Cd2GaTaAs4 (space group Pmm2)
functional: PET-OMat-S (machine-learned potential)
wavenumber of the lowest-lying optical phonon at the Brillouin zone centre (negative if imaginary): 33.81 cm-1

hcp rhodium
functional: GGA-PBE
wavenumber of the lowest-lying optical phonon at the Brillouin zone centre (negative if imaginary): 149.3 cm-1

Ni5AuSn2 (space group Amm2)
functional: PET-OMat-S (machine-learned potential)
wavenumber of the lowest-lying optical phonon at the Brillouin zone centre (negative if imaginary): 63.38 cm-1

magnesium tin nitride (MgSnN2) (space group P3m1)
functional: PBE+D3(BJ)
wavenumber of the lowest-lying optical phonon at the Brillouin zone centre (negative if imaginary): 126.2 cm-1

MgHgS2 (space group P-4m2)
functional: PBEsol+D3(BJ)
wavenumber of the lowest-lying optical phonon at the Brillouin zone centre (negative if imaginary): 48.94 cm-1

Sn5Ge3C2 (space group Cm)
functional: PET-MAD-S 1.6 (machine-learned potential)
wavenumber of the lowest-lying optical phonon at the Brillouin zone centre (negative if imaginary): 39.79 cm-1

3C-silicon carbide (space group F-43m), [110] axis strained uniaxially by +1.5%
functional: GFN1-xTB (tight binding)
wavenumber of the lowest-lying optical phonon at the Brillouin zone centre (negative if imaginary): 669.2 cm-1

CoAgAl2 (space group P4/mmm)
functional: WC
wavenumber of the lowest-lying optical phonon at the Brillouin zone centre (negative if imaginary): 88.49 cm-1

Nb3Ta3PtAl (space group R3)
functional: SevenNet-l3i5 (machine-learned potential)
wavenumber of the lowest-lying optical phonon at the Brillouin zone centre (negative if imaginary): 73.20 cm-1

SnMoS4 (space group P-6m2), [0001] axis strained uniaxially by +4.5%
functional: PET-OMat-S+D3(BJ) (machine-learned potential)
wavenumber of the lowest-lying optical phonon at the Brillouin zone centre (negative if imaginary): 21.11 cm-1

InAl2P3 (space group P3m1)
functional: GGA-PBE
wavenumber of the lowest-lying optical phonon at the Brillouin zone centre (negative if imaginary): 64.95 cm-1
average high-frequency dielectric constant: 8.931
isotropically averaged refractive index n(λ → ∞): 2.989

LiNbF3 (space group P63/mmc)
functional: GGA-PBEsol
wavenumber of the lowest-lying optical phonon at the Brillouin zone centre (negative if imaginary): -138.4 cm-1

Sc3AlSi (space group Pm-3m)
functional: PET-OMat-S (machine-learned potential)
wavenumber of the lowest-lying optical phonon at the Brillouin zone centre (negative if imaginary): 57.93 cm-1

BaBrI (space group F-43m), P = 4 GPa
functional: GGA-PBEsol
wavenumber of the lowest-lying optical phonon at the Brillouin zone centre (negative if imaginary): 105.8 cm-1

InAl5N6 (space group R3)
functional: GGA-PBEsol
wavenumber of the lowest-lying optical phonon at the Brillouin zone centre (negative if imaginary): 154.0 cm-1
average high-frequency dielectric constant: 5.001
isotropically averaged refractive index n(λ → ∞): 2.236
birefringence (n_e − n_o): 0.050

CdZnSSe (space group P3m1), P = 2 GPa
functional: MACE-MPA-0+D3(BJ) (machine-learned potential)
wavenumber of the lowest-lying optical phonon at the Brillouin zone centre (negative if imaginary): 39.88 cm-1

WMoTe4 (space group P-6m2), -0.75% biaxial strain in the (0001) plane
functional: rev-vdW-DF2
wavenumber of the lowest-lying optical phonon at the Brillouin zone centre (negative if imaginary): 23.94 cm-1

carbon (C) (space group Fd-3m), (110) biaxial strain, ε = +3%
functional: GGA-PBE
wavenumber of the lowest-lying optical phonon at the Brillouin zone centre (negative if imaginary): 1183 cm-1

Zn2SeTe (space group R3m), -2% biaxial strain in the (0001) plane
functional: Stillinger-Weber (force field)
wavenumber of the lowest-lying optical phonon at the Brillouin zone centre (negative if imaginary): 75.90 cm-1

InSc5N6 (space group R32)
functional: GGA-PBE
wavenumber of the lowest-lying optical phonon at the Brillouin zone centre (negative if imaginary): 143.8 cm-1

CaF2-type platinum dialuminide, (001) biaxial strain, ε = +2%
functional: GGA-PBE
wavenumber of the lowest-lying optical phonon at the Brillouin zone centre (negative if imaginary): 218.6 cm-1

Sc3InAl2N6 (space group P4mm)
functional: GGA-PBE
wavenumber of the lowest-lying optical phonon at the Brillouin zone centre (negative if imaginary): -96.64 cm-1

Al2NP (space group P-6m2)
functional: LDA
wavenumber of the lowest-lying optical phonon at the Brillouin zone centre (negative if imaginary): -315.7 cm-1

SiGe (space group R3m), (0001) biaxial strain, ε = -0.5%
functional: r²SCAN
wavenumber of the lowest-lying optical phonon at the Brillouin zone centre (negative if imaginary): 95.87 cm-1